{"formula": "Ni4GeSi3", "sg": "Pm", "xc": "PBE", "mean distance from Ni to its 10 nearest neighbours [Å]": 2.517}
{"formula": "Pd2NiIr5Si8", "sg": "Cm", "xc": "PBEsol", "mean distance from Ni to its 10 nearest neighbours [Å]": 2.564, "mean distance from Ir to its 10 nearest neighbours [Å]": 2.621}
{"formula": "Ir4Ni3PdGe3Si5", "sg": "Pm", "xc": "PBEsol", "mean distance from Ni to its 10 nearest neighbours [Å]": 2.583, "mean distance from Pd to its 10 nearest neighbours [Å]": 2.635}
{"formula": "CoNiPt6Si8", "sg": "Cm", "xc": "r2SCAN", "mean distance from Ni to its 10 nearest neighbours [Å]": 2.577, "mean distance from Co to its 10 nearest neighbours [Å]": 2.565}